Simulation summary

compound  space group  functional  calculated smallest direct gap [eV]
ordered Ba0.8Ca0.2Se  R-3m  DD-RSH-CAM  3.420